First-principles data

We ran r2SCAN with HSE06 band edges on a Mg atom occupying a B lattice site (Mg_B) in Al₇BN₈ (space group Cm) (atomically ordered alloy, each species in equilibrium with its pure elemental phase) (remark: not converged with the cell's size; not checked against measurements) and found that its energy of defect formation with the Fermi level at the gap centre is -1.44 eV and its preferred defect charge q with the electron chemical potential at mid-gap is -1 e.

We ran r2SCAN with HSE06 band edges on a Pd atom occupying a Si lattice site (Pd_Si) in sinoite (Si₂ON₂) (atoms exchanged with reservoirs of the pure elements) (remark: not converged with the cell's size; not checked against measurements) and found that its energy of defect formation with the Fermi level at the gap centre is 8.37 eV and its preferred defect charge q with the electron chemical potential at mid-gap is -1 e.

We ran rev-vdW-DF2 with HSE06 band edges on a Sn atom occupying a Ge lattice site (Sn_Ge) in argutite (GeO₂) (atoms exchanged with reservoirs of the pure elements) (remark: not checked against measurements) and found that its energy of defect formation with the Fermi level at the gap centre is 0.82 eV and its preferred defect charge q with the electron chemical potential at mid-gap is 0.00 e.

When As at an interstitial site (Asᵢ) in HfZrO₄ (space group P1̄) (chemically ordered alloy, growth conditions giving the lowest formation energy, Δμ(As) = 0 eV with respect to elemental As) is calculated with r2SCAN with HSE06 band edges (remark: a lower state may be missing; not checked against measurements), the energy of defect formation with the Fermi level at the gap centre is 4.27 eV.

When Sb on Y's site in YAG (Y3Al5O12) (space group Ia-3d) (with the pure elements as reservoirs) is calculated with r2SCAN with HSE06 band edges (remark: not checked against measurements), the energy of defect formation with the Fermi level at the gap centre is 7.82 eV and the preferred defect charge q with the electron chemical potential at mid-gap is 0.00 e.

We ran r2SCAN+rVV10 with HSE06 band edges on interstitial C in ZnTe (space group F-43m) (with the pure elements as reservoirs) (remark: a lower state may be missing; not checked against measurements) and found that its energy of defect formation with the Fermi level at the gap centre is 5.33 eV and its preferred defect charge q with the electron chemical potential at mid-gap is 0.00 e.

We ran r2SCAN with HSE06 band edges on a Li atom occupying an In lattice site (Li_In) in ZnInGaO₄ (space group R3m) (atoms exchanged with reservoirs of the pure elements) (remark: not checked against measurements) and found that its energy of defect formation with the Fermi level at the gap centre is 3.45 eV and its preferred defect charge q with the electron chemical potential at mid-gap is -2 e.

When F at an interstitial site (Fᵢ) in 3R-MoS₂ (atoms exchanged with reservoirs of the pure elements) is calculated with r2SCAN+rVV10 with HSE06 band edges (remark: a lower state may be missing; not checked against measurements), the energy of defect formation with the Fermi level at the gap centre is -0.63 eV and the preferred defect charge q with the electron chemical potential at mid-gap is -1 e.

When C on P's site in zinc-blende BP (space group F-43m) (with the pure elements as reservoirs) is calculated with hybrid DFT (HSE06) (remark: not checked against measurements), the energy of defect formation with the Fermi level at the gap centre is 2.29 eV, the preferred defect charge q with the electron chemical potential at mid-gap is -1 e and the defect formation energy at the valence band maximum (q = -1) is 3.27 eV.

When a W atom occupying a C lattice site (W_C) in 3C-SiC (space group F4̄3m) (atoms exchanged with reservoirs of the pure elements) is calculated with r2SCAN with HSE06 band edges (remark: not checked against measurements), the energy of defect formation with the Fermi level at the gap centre is 8.08 eV and the preferred defect charge q with the electron chemical potential at mid-gap is 2 e.

When a Sb atom occupying an In lattice site (Sb_In) in bixbyite In₂O₃ (8a site, 6-fold coordinated by O, average neighbour distance 2.18 Å, with elemental reservoirs) is calculated with r2SCAN with HSE06 band edges (remark: not checked against measurements), the energy of defect formation with the Fermi level at the gap centre is -1.33 eV and the preferred defect charge q with the electron chemical potential at mid-gap is 2 e.

We ran hybrid DFT (HSE06) on an Au atom occupying an In lattice site (Au_In) in zinc-blende InP (atoms exchanged with reservoirs of the pure elements) (remark: not checked against measurements) and found that its energy of defect formation with the Fermi level at the gap centre is 2.30 eV, its preferred defect charge q with the electron chemical potential at mid-gap is -1 e, its defect formation energy at the valence band maximum (q = 0) is 2.55 eV, its defect formation energy at the valence band maximum (q = -1) is 3.01 eV and its defect formation energy at the valence band maximum (q = -2) is 3.89 eV.

We ran hybrid DFT (HSE06) on Cu at an interstitial site (Cuᵢ) in 2H-MoTe₂ (space group P6₃/mmc) (atoms exchanged with reservoirs of the pure elements) (remark: a lower state may be missing; not checked against measurements) and found that its energy of defect formation with the Fermi level at the gap centre is 0.86 eV, its preferred defect charge q with the electron chemical potential at mid-gap is 1 e and its defect formation energy at the valence band maximum (q = +1) is 0.25 eV.

We ran hybrid DFT (HSE06) on Na at an interstitial site (Naᵢ) in tetragonal rutile SnO₂ (atoms exchanged with reservoirs of the pure elements) (remark: a lower state may be missing; not checked against measurements) and found that its energy of defect formation with the Fermi level at the gap centre is -0.56 eV, its preferred defect charge q with the electron chemical potential at mid-gap is 1 e and its defect formation energy at the valence band maximum (q = +1) is -1.99 eV.

We ran r2SCAN with HSE06 band edges on interstitial P in WO3 (space group P21/c) (with the pure elements as reservoirs) (remark: a lower state may be missing; an unsure finite-size correction; not checked against measurements) and found that its energy of defect formation with the Fermi level at the gap centre is -5.65 eV and its preferred defect charge q with the electron chemical potential at mid-gap is 5 e.

We ran hybrid DFT (HSE06) on F at an interstitial site (Fᵢ) in In₄AsP₃ (space group P4̄3m) (atomically ordered alloy, each species in equilibrium with its pure elemental phase) (remark: a lower state may be missing; not checked against measurements) and found that its energy of defect formation with the Fermi level at the gap centre is -2.31 eV, its preferred defect charge q with the electron chemical potential at mid-gap is -1 e, its defect formation energy at the valence band maximum (q = +1) is -2.12 eV and its defect formation energy at the valence band maximum (q = -1) is -1.74 eV.